tantalum(III) nitride [P-6m2, no. 187], free-standing 0.87 nm diameter [0001] nanowire, 16 atoms/cell, cell formula Ta8N8, 300 K, I ∥ wire axis by r²SCAN (remark: not checked against measurements; magnetic here, unlike the bulk, perhaps spuriously; another spin state competes) → ballistic conductance 3.78 G₀, ballistic conductance per cross-sectional area 0.490 ×10¹⁵ S/m², ratio to the bulk's ballistic conductance per area 20.8, ratio to the bulk's conductivity (at the same constant relaxation time) 34.0, share of the ballistic conductance in the majority spin channel 34 %
ruthenium monoaluminide [Pm-3m, no. 221], free-standing 0.98 nm diameter [110] nanowire, 24 atoms/cell, cell formula Al12Ru12, 300 K, I ∥ wire axis by RPBE on rescaled r2SCAN geometries (remark: not checked against measurements) → ballistic conductance (Fermi level shifted by -0.2 eV) 7.68 G₀, ballistic conductance (Fermi level shifted by -0.1 eV) 7.76 G₀, ballistic conductance (Fermi level shifted by +0.1 eV) 7.50 G₀, ballistic conductance (Fermi level shifted by +0.2 eV) 8.69 G₀
aluminium [Fm-3m, no. 225], free-standing 1.98 nm diameter [110] nanowire, 55-atom repeat unit, axial transport at 300 K by PBEsol on rescaled r2SCAN geometries (remark: not checked against measurements) → ballistic conductance (Fermi level shifted by -0.2 eV) 33.4 G₀, ballistic conductance (Fermi level shifted by -0.1 eV) 37.9 G₀, ballistic conductance (Fermi level shifted by +0.1 eV) 37.3 G₀, ballistic conductance (Fermi level shifted by +0.2 eV) 41.3 G₀
Ir [Fm-3m], free-standing 0.82 nm diameter [110] nanowire, 10 atoms per repeat, 300 K, current along the wire by RPBE on rescaled r2SCAN geometries (remark: not checked against measurements; functionals differ widely on its moments) → ballistic conductance (Fermi level shifted by -0.2 eV) 11.9 G₀, ballistic conductance (Fermi level shifted by -0.1 eV) 12.5 G₀, ballistic conductance (Fermi level shifted by +0.1 eV) 11.3 G₀, ballistic conductance (Fermi level shifted by +0.2 eV) 10.6 G₀
tungsten silicide [I4/mmm, no. 139], free-standing 1.26 nm diameter [110] nanowire, 42 atoms/cell, cell formula W14Si28, 300 K, I ∥ wire axis by PBEsol + non-self-consistent spin-orbit coupling on rescaled r2SCAN geometries (remark: not checked against measurements; functionals differ widely on its moments; its moments gain little, and may vanish with more k-points; the k-mesh may miscount a channel) → ballistic conductance (Fermi level shifted by -0.2 eV) 2.76 G₀, ballistic conductance (Fermi level shifted by -0.1 eV) 1.92 G₀, ballistic conductance (Fermi level shifted by +0.1 eV) 2.51 G₀, ballistic conductance (Fermi level shifted by +0.2 eV) 3.41 G₀
Au [Fm-3m], free-standing 0.77 nm diameter [111] nanowire, 19 atoms per repeat, 300 K, current along the wire by PBEsol on rescaled r2SCAN geometries (remark: not checked against measurements; partly reconstructed from the ideal cut) → ballistic conductance (Fermi level shifted by -0.2 eV) 3.33 G₀, ballistic conductance (Fermi level shifted by -0.1 eV) 3.37 G₀, ballistic conductance (Fermi level shifted by +0.1 eV) 3.96 G₀, ballistic conductance (Fermi level shifted by +0.2 eV) 4.00 G₀
RhSi [P213], free-standing 0.59 nm diameter [110] nanowire, 14 atoms per repeat, as Rh7Si7, 300 K, current along the wire by PBEsol on rescaled r2SCAN geometries (remark: not checked against measurements) → ballistic conductance (Fermi level shifted by -0.2 eV) 0.646 G₀, ballistic conductance (Fermi level shifted by -0.1 eV) 1.01 G₀, ballistic conductance (Fermi level shifted by +0.1 eV) 1.20 G₀, ballistic conductance (Fermi level shifted by +0.2 eV) 1.37 G₀
osmium [P63/mmc, no. 194], free-standing 0.73 nm diameter [0001] nanowire, 13-atom repeat unit, axial transport at 300 K by RPBE on rescaled r2SCAN geometries (remark: not checked against measurements; functionals differ widely on its moments) → ballistic conductance (Fermi level shifted by -0.2 eV) 7.77 G₀, ballistic conductance (Fermi level shifted by -0.1 eV) 8.75 G₀, ballistic conductance (Fermi level shifted by +0.1 eV) 7.91 G₀, ballistic conductance (Fermi level shifted by +0.2 eV) 7.91 G₀
elemental ruthenium [P63/mmc, no. 194], free-standing 0.47 nm diameter [10-10] nanowire, 6-atom repeat unit, axial transport at 300 K by PBEsol on rescaled r2SCAN geometries (remark: not checked against measurements) → ballistic conductance (Fermi level shifted by -0.2 eV) 3.72 G₀, ballistic conductance (Fermi level shifted by -0.1 eV) 3.60 G₀, ballistic conductance (Fermi level shifted by +0.1 eV) 2.84 G₀, ballistic conductance (Fermi level shifted by +0.2 eV) 3.47 G₀
tantalum monophosphide [I41md, no. 109], free-standing 0.41 nm diameter [110] nanowire, 4 atoms/cell, cell formula Ta2P2, 300 K, I ∥ wire axis by r²SCAN (remark: not checked against measurements; magnetic here, unlike the bulk, perhaps spuriously) → ballistic conductance (Fermi level shifted by -0.2 eV) 1.26 G₀, ballistic conductance (Fermi level shifted by -0.1 eV) 1.89 G₀, ballistic conductance (Fermi level shifted by +0.1 eV) 2.00 G₀, ballistic conductance (Fermi level shifted by +0.2 eV) 2.01 G₀
NbAs [I41md], free-standing 0.43 nm diameter [110] nanowire, 4 atoms per repeat, as Nb2As2, 300 K, current along the wire by PBEsol on rescaled r2SCAN geometries (remark: not checked against measurements) → ballistic conductance 1.71 G₀, ballistic conductance per cross-sectional area 0.931 ×10¹⁵ S/m², ratio to the bulk's ballistic conductance per area 15.1, ratio to the bulk's conductivity (at the same constant relaxation time) 24.3, share of the ballistic conductance in the majority spin channel 59 %
platinum [Fm-3m, no. 225], free-standing 1.01 nm diameter [100] nanowire, 21-atom repeat unit, axial transport at 300 K by RPBE on rescaled PBEsol geometries (remark: not checked against measurements) → ballistic conductance 12.5 G₀, ballistic conductance per cross-sectional area 1.16 ×10¹⁵ S/m², ratio to the bulk's ballistic conductance per area 0.561, ratio to the bulk's conductivity (at the same constant relaxation time) 0.306
metallic silver [Fm-3m, no. 225], free-standing 0.47 nm diameter [111] nanowire, 7-atom repeat unit, axial transport at 300 K by r²SCAN (remark: not checked against measurements; magnetic here, unlike the bulk, perhaps spuriously; another spin state competes; very sensitive to the Fermi level) → ballistic conductance 1.08 G₀, ballistic conductance per cross-sectional area 0.490 ×10¹⁵ S/m², ratio to the bulk's ballistic conductance per area 0.567, ratio to the bulk's conductivity (at the same constant relaxation time) 0.110, share of the ballistic conductance in the majority spin channel 7.0 %
zirconium(III) nitride [Fm-3m, no. 225], free-standing 0.43 nm diameter [110] nanowire, 4 atoms/cell, cell formula Zr2N2, 300 K, I ∥ wire axis by r²SCAN (remark: not checked against measurements; magnetic here, unlike the bulk, perhaps spuriously) → ballistic conductance (Fermi level shifted by -0.2 eV) 0.0195 G₀, ballistic conductance (Fermi level shifted by -0.1 eV) 0.0004 G₀, ballistic conductance (Fermi level shifted by +0.1 eV) 0.0001 G₀, ballistic conductance (Fermi level shifted by +0.2 eV) 0.0064 G₀
copper [Fm-3m, no. 225], free-standing 1.99 nm diameter [110] nanowire, 69-atom repeat unit, axial transport at 300 K by RPBE on rescaled r2SCAN geometries (remark: not checked against measurements; the k-mesh may miscount a channel) → ballistic conductance (Fermi level shifted by -0.2 eV) 44.4 G₀, ballistic conductance (Fermi level shifted by -0.1 eV) 43.9 G₀, ballistic conductance (Fermi level shifted by +0.1 eV) 47.2 G₀, ballistic conductance (Fermi level shifted by +0.2 eV) 47.0 G₀
trimolybdenum silicide [Pm-3n, no. 223], free-standing 0.48 nm diameter [100] nanowire, 6 atoms/cell, cell formula Mo4Si2, 300 K, I ∥ wire axis by RPBE on rescaled r2SCAN geometries (remark: not checked against measurements; gapped, so only thermal carriers conduct and the value is very unsure) → ballistic conductance 0.0319 G₀, ballistic conductance per cross-sectional area 0.0136 ×10¹⁵ S/m², ratio to the bulk's ballistic conductance per area 0.0169, ratio to the bulk's conductivity (at the same constant relaxation time) 0.0093
elemental rhodium [Fm-3m, no. 225], free-standing 0.43 nm diameter [111] nanowire, 7-atom repeat unit, axial transport at 300 K by PBEsol on rescaled r2SCAN geometries (remark: not checked against measurements; functionals differ widely on its moments; a lower magnetic state may have been missed) → ballistic conductance (Fermi level shifted by -0.2 eV) 2.71 G₀, ballistic conductance (Fermi level shifted by -0.1 eV) 0.992 G₀, ballistic conductance (Fermi level shifted by +0.1 eV) 1.46 G₀, ballistic conductance (Fermi level shifted by +0.2 eV) 1.33 G₀
TiSi2 [Fddd], free-standing 0.95 nm diameter [010] nanowire, with a the shortest axis and c the longest, 42 atoms per repeat, as Ti14Si28, 300 K, current along the wire by PBEsol on rescaled r2SCAN geometries (remark: not checked against measurements; partly reconstructed from the ideal cut) → ballistic conductance 3.64 G₀, ballistic conductance per cross-sectional area 0.398 ×10¹⁵ S/m², ratio to the bulk's ballistic conductance per area 0.667, ratio to the bulk's conductivity (at the same constant relaxation time) 0.253
copper dialuminide [I4/mcm, no. 140], free-standing 1.48 nm diameter [110] nanowire, 102 atoms/cell, cell formula Al68Cu34, 300 K, I ∥ wire axis by RPBE on rescaled r2SCAN geometries (remark: not checked against measurements; the k-mesh may miscount a channel) → ballistic conductance (Fermi level shifted by -0.2 eV) 9.23 G₀, ballistic conductance (Fermi level shifted by -0.1 eV) 11.6 G₀, ballistic conductance (Fermi level shifted by +0.1 eV) 11.9 G₀, ballistic conductance (Fermi level shifted by +0.2 eV) 11.9 G₀
dipalladium silicide [P-62m, no. 189], free-standing 0.47 nm diameter [2-1-10] nanowire, 8 atoms/cell, cell formula Pd5Si3, 300 K, I ∥ wire axis by PBEsol + non-self-consistent spin-orbit coupling on rescaled r2SCAN geometries (remark: not checked against measurements; partly reconstructed from the ideal cut; functionals differ widely on its moments) → ballistic conductance (Fermi level shifted by -0.2 eV) 1.19 G₀, ballistic conductance (Fermi level shifted by -0.1 eV) 1.54 G₀, ballistic conductance (Fermi level shifted by +0.1 eV) 1.47 G₀, ballistic conductance (Fermi level shifted by +0.2 eV) 1.03 G₀
scandium trialuminide [Pm-3m, no. 221], free-standing 0.8 nm diameter [100] nanowire, 12 atoms/cell, cell formula Al9Sc3, 300 K, I ∥ wire axis by r²SCAN (remark: not checked against measurements; another spin state competes) → ballistic conductance (Fermi level shifted by -0.2 eV) 2.46 G₀, ballistic conductance (Fermi level shifted by -0.1 eV) 3.25 G₀, ballistic conductance (Fermi level shifted by +0.1 eV) 3.56 G₀, ballistic conductance (Fermi level shifted by +0.2 eV) 3.82 G₀
RhAl [Pm-3m], free-standing 1.84 nm diameter [100] nanowire, 60 atoms per repeat, as Al30Rh30, 300 K, current along the wire by RPBE on rescaled r2SCAN geometries (remark: not checked against measurements) → ballistic conductance (Fermi level shifted by -0.2 eV) 19.5 G₀, ballistic conductance (Fermi level shifted by -0.1 eV) 17.0 G₀, ballistic conductance (Fermi level shifted by +0.1 eV) 17.8 G₀, ballistic conductance (Fermi level shifted by +0.2 eV) 18.5 G₀
moly disilicide [I4/mmm, no. 139], free-standing 1.28 nm diameter [001] nanowire, 75 atoms/cell, cell formula Mo25Si50, 300 K, I ∥ wire axis by PBEsol on rescaled r2SCAN geometries (remark: not checked against measurements; functionals differ widely on its moments; its moments gain little, and may vanish with more k-points; the k-mesh may miscount a channel) → ballistic conductance (Fermi level shifted by -0.2 eV) 9.66 G₀, ballistic conductance (Fermi level shifted by -0.1 eV) 6.69 G₀, ballistic conductance (Fermi level shifted by +0.1 eV) 6.54 G₀, ballistic conductance (Fermi level shifted by +0.2 eV) 6.38 G₀
WC [P-6m2], free-standing 1.19 nm diameter [10-10] nanowire, 54 atoms per repeat, as W27C27, 300 K, current along the wire by RPBE on rescaled r2SCAN geometries (remark: not checked against measurements; the k-mesh may miscount a channel) → ballistic conductance (Fermi level shifted by -0.2 eV) 2.42 G₀, ballistic conductance (Fermi level shifted by -0.1 eV) 2.70 G₀, ballistic conductance (Fermi level shifted by +0.1 eV) 3.11 G₀, ballistic conductance (Fermi level shifted by +0.2 eV) 3.30 G₀
nickel disilicide [Fm-3m, no. 225], free-standing 0.61 nm diameter [100] nanowire, 12 atoms/cell, cell formula Ni4Si8, 300 K, I ∥ wire axis by r²SCAN (remark: not checked against measurements; partly reconstructed from the ideal cut; magnetic here, unlike the bulk, perhaps spuriously; another spin state competes) → ballistic conductance (Fermi level shifted by -0.2 eV) 2.77 G₀, ballistic conductance (Fermi level shifted by -0.1 eV) 2.27 G₀, ballistic conductance (Fermi level shifted by +0.1 eV) 2.90 G₀, ballistic conductance (Fermi level shifted by +0.2 eV) 2.97 G₀
wolfram [Im-3m, no. 229], free-standing 0.76 nm diameter [100] nanowire, 9-atom repeat unit, axial transport at 300 K by PBEsol + non-self-consistent spin-orbit coupling on rescaled r2SCAN geometries (remark: not checked against measurements) → ballistic conductance (Fermi level shifted by -0.2 eV) 7.40 G₀, ballistic conductance (Fermi level shifted by -0.1 eV) 8.91 G₀, ballistic conductance (Fermi level shifted by +0.1 eV) 10.9 G₀, ballistic conductance (Fermi level shifted by +0.2 eV) 9.79 G₀
titanium monosilicide [Pnma, no. 62], free-standing 0.85 nm diameter [010] nanowire, 14 atoms/cell, cell formula Ti7Si7, 300 K, I ∥ wire axis by r²SCAN (remark: not checked against measurements; magnetic here, unlike the bulk, perhaps spuriously) → ballistic conductance 2.50 G₀, ballistic conductance per cross-sectional area 0.341 ×10¹⁵ S/m², ratio to the bulk's ballistic conductance per area 1.36, ratio to the bulk's conductivity (at the same constant relaxation time) 0.845, share of the ballistic conductance in the majority spin channel 57 %
elemental tantalum [Im-3m, no. 229], free-standing 0.49 nm diameter [111] nanowire, 3-atom repeat unit, axial transport at 300 K by PBEsol + non-self-consistent spin-orbit coupling on rescaled r2SCAN geometries (remark: not checked against measurements; functionals differ widely on its moments; run without spin, though it may be magnetic) → ballistic conductance (Fermi level shifted by -0.2 eV) 3.89 G₀, ballistic conductance (Fermi level shifted by -0.1 eV) 3.20 G₀, ballistic conductance (Fermi level shifted by +0.1 eV) 3.49 G₀, ballistic conductance (Fermi level shifted by +0.2 eV) 4.30 G₀
molybdenum monophosphide [P-6m2, no. 187], free-standing 0.95 nm diameter [2-1-10] nanowire, 16 atoms/cell, cell formula Mo8P8, 300 K, I ∥ wire axis by RPBE on rescaled r2SCAN geometries (remark: not checked against measurements) → ballistic conductance (Fermi level shifted by -0.2 eV) 6.13 G₀, ballistic conductance (Fermi level shifted by -0.1 eV) 5.50 G₀, ballistic conductance (Fermi level shifted by +0.1 eV) 5.32 G₀, ballistic conductance (Fermi level shifted by +0.2 eV) 5.18 G₀
IrAl [Pm-3m, no. 221], free-standing 0.96 nm diameter [111] nanowire, 28 atoms/cell, cell formula Al14Ir14, 300 K, I ∥ wire axis by RPBE on rescaled r2SCAN geometries (remark: not checked against measurements; functionals differ widely on its moments; the k-mesh may miscount a channel) → ballistic conductance 3.97 G₀, ballistic conductance per cross-sectional area 0.414 ×10¹⁵ S/m², ratio to the bulk's ballistic conductance per area 1.27, ratio to the bulk's conductivity (at the same constant relaxation time) 0.532
cobalt monoaluminide [Pm-3m, no. 221], free-standing 0.85 nm diameter [110] nanowire, 20 atoms/cell, cell formula Al10Co10, 300 K, I ∥ wire axis by GGA-PBEsol (remark: not checked against measurements) → ballistic conductance (Fermi level shifted by -0.2 eV) 4.57 G₀, ballistic conductance (Fermi level shifted by -0.1 eV) 3.94 G₀, ballistic conductance (Fermi level shifted by +0.1 eV) 5.02 G₀, ballistic conductance (Fermi level shifted by +0.2 eV) 4.71 G₀
columbium [Im-3m, no. 229], free-standing 0.57 nm diameter [111] nanowire, 4-atom repeat unit, axial transport at 300 K by RPBE on rescaled r2SCAN geometries (remark: not checked against measurements) → ballistic conductance (Fermi level shifted by -0.2 eV) 4.10 G₀, ballistic conductance (Fermi level shifted by -0.1 eV) 4.66 G₀, ballistic conductance (Fermi level shifted by +0.1 eV) 4.88 G₀, ballistic conductance (Fermi level shifted by +0.2 eV) 6.01 G₀